Calculated properties

Formula, Space group, Theory, Average volume per atom [Å^3/atom]
CuGePSe, R3m, r²SCAN, 20